DFT-PBEsol run on (0 0 1)-oriented CsBSe₃ surface (space group P2₁/c, No. 14), film thickness 11.8 Å finished: ionization potential = 4.63 eV
DFT-PBEsol run on (1 0 0)-oriented RbLiS surface (space group P4/nmm, No. 129), film thickness 10.9 Å finished: ionization potential = 3.92 eV
PBE+D3(BJ) run on In₃Ga₃S₂Se₄ (space group Cm, No. 8), nanosheet, 2-layer stack (remark: doubtful) finished: ionization potential = 5.44 eV
PBE+rVV10L run on (1 1 0)-oriented InAlN₂ surface (space group I4̄2d, No. 122), film thickness 6.6 Å finished: ionization potential = 5.29 eV
PBE+D3 run on (1 1 0)-oriented Si₂CGe surface (space group Pmc2₁, No. 26), film thickness 12.0 Å finished: ionization potential = 4.92 eV
HSE03 run on (112̄0)-oriented Cd₂HgS₂Te surface (space group P3m1, No. 156), film thickness 4.3 Å finished: ionization potential = 6.01 eV
DFT (LDA) run on GaAs, (101̄0) slab, thickness of about 10 Å, with substitution of the outermost As by N finished: ionization potential = 5.07 eV
DFT-PBE run on 3R-MoSSe (space group R3m, No. 160), nanosheet, 1-layer (remark: doubtful) finished: ionization potential = 5.20 eV
DFT-r2SCAN run on (0 0 1)-oriented TiMoN₂O₂ surface (space group C2/m, No. 12), film thickness 6.3 Å finished: ionization potential = 6.54 eV
DFT-PBEsol run on (112̄0)-oriented ZnGeO₃ ilmenite surface, film thickness 7.5 Å finished: ionization potential = 7.23 eV
DFT-PBE run on 2H-SiC (space group P63mc), (10-10) surface, 5.4 Å film, hydrogen-capped finished: ionization potential = 5.06 eV
PBE+D3(BJ) run on GaAlTe₂ (space group P3m1, No. 156), nanosheet, 1-layer (remark: doubtful) finished: ionization potential = 5.51 eV